{"formula": "tetragonal YTe2", "sg": "P4/nmm", "case": "neutral N interstitial defect (N_{i}), 24-atom supercell", "xc": "GGA-PBEsol", "remark": "doubtful", "DOS near E_F (about ±0.4 eV) [states/eV per atom]": 0.394}
{"formula": "hexagonal HfCu2", "sg": "P6/mmm", "case": "(11-20) facet, film thickness 6.3 Å", "xc": "r²SCAN", "mean nearest-neighbour distance [angstrom]": 2.550, "film thickness t from the outermost nuclear positions [angstrom]": 4.293, "shortest interatomic distance d_min [angstrom]": 2.451}
{"formula": "tetragonal TiV2", "sg": "I4/mmm", "case": "(110) facet, film thickness 10.7 Å", "xc": "r²SCAN+D3(BJ)-ATM", "workfunction [eV]": 4.69}
{"formula": "tetragonal LaScZn2", "sg": "P4/mmm", "xc": "r²SCAN", "average volume per atom [Å^3/atom]": 22.1}
{"formula": "Y5PtAu4", "sg": "P4/mmm", "xc": "MACE-MPA-0 (machine-learned potential)", "E_f [eV/atom]": -0.93}
{"formula": "rhombohedral CoPt2Cu", "sg": "R3m", "case": "(11-20) facet, film thickness 5.3 Å", "xc": "EAM (force field)", "specific surface energy [J m-2]": 2.37}
{"formula": "orthorhombic W6PCl17", "sg": "Imm2", "case": "neutral vacancy on the Cl sublattice (V_{Cl}) (site 6 of 8), 24-atom supercell", "xc": "r²SCAN+rVV10", "avg. 1NN radial relaxation around the defect (+ outward, − inward) [angstrom]": 0.233, "greatest distance moved by any host atom [angstrom]": 0.233}
{"formula": "Sc5CNCl7", "sg": "P1", "case": "close pair", "xc": "GGA-PBEsol", "DOS near E_F (about ±0.4 eV) [states/eV per atom]": 0.245}
{"formula": "orthorhombic CoAsO4", "sg": "Pnc2", "case": "Ni-on-Co substitution (Ni_{Co}), substitution level 1/4", "xc": "HSE", "calculated energy separation between the highest filled and lowest empty states [eV]": 1.429, "total spin moment m_s of the cell [μB]": 1, "maximum atom-resolved spin moment [μB]": 0.879}
{"formula": "Fe3Co4NiB4", "sg": "Cmm2", "case": "Zn substituting for Fe (next to 4 B, 8 Co, 1 Fe and 2 Ni), 1 in 9", "xc": "GGA-PBEsol", "substitution energy [eV]": 0.81}
{"formula": "NbRuGe", "sg": "P-6m2", "case": "neutral Ru-on-Nb antisite, 36-atom cell", "xc": "r²SCAN+D3(BJ)-ATM", "DOS near E_F (about ±0.4 eV) [states/eV per atom]": 0.492}
{"formula": "cubic ZrNbMoIr", "sg": "F-43m", "case": "neutral Nb-on-Zr antisite defect (Nb_{Zr}), 32-atom supercell", "xc": "GGA-PBEsol", "DOS near E_F (about ±0.4 eV) [states/eV per atom]": 0.559}
{"formula": "orthorhombic Ba2In2O5", "sg": "Ima2", "case": "Si-on-In substitution (Si_{In}) (6-fold site), substitution level 1/8", "xc": "GGA-PBEsol", "substitution energy [eV]": -2.18}
{"formula": "triclinic ordered GaTe0.125Se0.625S0.25", "sg": "P1", "case": "neutral Te-on-Ga antisite defect (Te_{Ga}) (site 6 of 8), 32-atom supercell", "xc": "r²SCAN+D4", "total spin moment m_s of the cell [μB]": 1, "maximum atom-resolved spin moment [μB]": 0.300}
{"formula": "orthorhombic CsYbI3", "sg": "Pnma", "case": "(001) facet, film thickness 8.3 Å", "xc": "GGA-PBEsol", "electron affinity (EA) [eV]": 2.59}
{"formula": "monoclinic Sr2AuIn3", "sg": "Cm", "xc": "mTASK", "calculated band-gap energy [eV]": 0.00}
{"formula": "rhombohedral Y2Sc4AlN7", "sg": "R-3m", "case": "neutral vacancy on the Sc sublattice (V_{Sc}) (site 2 of 2), 42-atom supercell", "xc": "GGA-PBEsol", "calculated maximum bandgap in the neighbourhood of the Fermi energy [eV]": 0.238, "calculated energy separation between the highest filled and lowest empty states [eV]": 0.000}
{"formula": "tetragonal Fe8Pt", "sg": "I4/mmm", "case": "(100) facet, film thickness 4.3 Å", "xc": "HSE", "remark": "doubtful: it includes the strain energy of another functional's geometry", "specific surface energy [J m-2]": 2.02}
{"formula": "monoclinic ordered InTe0.25Se0.375S0.375", "sg": "Cm", "xc": "rVV10", "average volume per atom [Å^3/atom]": 31.1}
{"formula": "K3BiAs6Se12", "sg": "P-3", "case": "neutral Se vacancy (4-fold site), 44-atom cell, from the pure elements", "xc": "MS0", "remark": "doubtful: it includes the strain energy of another functional's geometry", "formation enthalpy [eV]": 1.18}
{"formula": "rhombohedral Li4SrBi2", "sg": "R-3m", "case": "(11-20) facet, film thickness 4.8 Å", "xc": "r²SCAN", "specific surface energy [J m-2]": 0.55}
{"formula": "rhombohedral LaTlSeTe", "sg": "R3m", "case": "(11-20) facet, film thickness 11.2 Å", "xc": "GGA-PBEsol", "calculated E_g (direct) [eV]": 1.319}
{"formula": "orthorhombic ZnO", "sg": "Pbca", "case": "(010) facet, film thickness 9.6 Å", "xc": "HSEsol", "remark": "doubtful: it includes the strain energy of another functional's geometry", "specific surface energy [J m-2]": 0.89}
{"formula": "MgPtCuIn", "sg": "F-43m", "case": "(110) surface, 9.0 Å film", "xc": "GGA-PBEsol", "remark": "doubtful", "DOS near E_F (about ±0.2 eV) [states/eV per atom]": 0.298}
{"formula": "monoclinic InTeI", "sg": "C2/m", "case": "neutral vacancy on the In sublattice (V_{In}), 36-atom supercell", "xc": "v2-sregTM", "total spin moment m_s of the cell [μB]": 1.093, "maximum atom-resolved spin moment [μB]": 0.293}
{"formula": "tetragonal MgPt8", "sg": "I4/mmm", "case": "(110) facet, film thickness 17.6 Å", "xc": "HISS", "DOS near E_F (about ±0.2 eV) [states/eV per atom]": 0.648}
{"formula": "orthorhombic Bi2SeO6", "sg": "Ccce", "case": "(110) facet, film thickness 10.7 Å", "xc": "r²SCAN+D3(BJ)-ATM", "ionization potential [eV]": 6.82}
{"formula": "monoclinic Pd5Ag2", "sg": "C2/c", "case": "(001) facet, film thickness 3.6 Å", "xc": "r²SCAN", "specific surface energy [J m-2]": 1.58}
{"formula": "tetragonal Pt3Zn2", "sg": "P4/mmm", "case": "(110) facet, film thickness 4.0 Å", "xc": "BEEF-vdW", "workfunction [eV]": 5.31}
{"formula": "Mg2Pt6B", "sg": "Fm-3m", "case": "neutral B vacancy, 36-atom cell", "xc": "rev-vdW-DF2", "DOS near E_F (about ±0.4 eV) [states/eV per atom]": 0.623}
{"formula": "CsKPt2O4", "sg": "Amm2", "case": "(010) surface, 12.7 Å film", "xc": "r²SCAN", "DOS near E_F (about ±0.2 eV) [states/eV per atom]": 0.522}
{"formula": "cubic AlNbO4", "sg": "F-43m", "case": "P-on-O substitution (P_{O}), substitution level 1/16", "xc": "GGA-PBEsol", "total spin moment m_s of the cell [μB]": 1}